Within r2SCAN, CsSmHf2O6 (Pmc21, #26) is found to have an electronic dielectric constant of 4.42, a lowest optical phonon frequency at Γ of 66 cm⁻¹, a maximum phonon frequency ω$_{max}$ at Γ (with NAC) of 801 cm⁻¹ and an average frequency of the IR-active modes of 174 cm⁻¹.